compound & system & theory & remark & activation energy of the single wall step that crosses the defect, taken in the easier direction [eV] & ΔE‡ of the domain-wall step through the defect, harder direction [eV] & ΔE_barrier for the DW to pass the defect, overall, easier direction [eV] & overall energy barrier for the domain wall to pass the defect, harder direction [eV] & pristine-wall migration barrier for the same area of wall [eV] \\
\hline
missing O atom at the (010) 180° domain wall of ferroelectric orthorhombic HfO2 (space group Pca2₁) & with the tetragonal pattern reversed and the polar layers in register, which is locally Pbca, at -2% biaxial strain across the polar axis, charge 0, defect at (0.25, 0.75, 0.25) of the non-polar parent's cell, 3-fold O site, one defect per 52 Å² of wall, wall moving with oxygen crossing the cation plane & HSE06 on r2SCAN+rVV10 geometries & not checked against measurements & 0.715 & 0.786 & 0.892 & 0.910 & 0.831 \\